{"formula": "CsKCa2As2", "sg": "P4mm", "xc": "r²SCAN", "volume [Å³ per atom]": 36}
{"formula": "RbInBiH", "sg": "P3m1", "xc": "rev-vdW-DF2", "volume [Å³ per atom]": 31}
{"formula": "LaV2B2", "sg": "I4/mmm", "xc": "HSE06", "density of states within about 0.2 eV of the Fermi level [states/eV per atom]": 0.424}
{"formula": "Sn4Hg2S3Te3", "sg": "Pm", "xc": "HSEsol", "theoretical smallest direct gap [eV]": 1.073}